{"compound": "Se6Sn2Ta", "system": "neutral Se-on-Sn antisite defect in a sheet, 27-atom supercell, referenced to the pure elements", "method": "MACE-MPA-0 (machine-learned potential)", "formation enthalpy [eV]": 1.5}
{"compound": "BaSr3Zn2", "space_group": "#12", "system": "neutral H at an interstitial site, 36-atom supercell, referenced to the pure elements", "method": "DFT-PBEsol", "formation enthalpy [eV]": -0.7}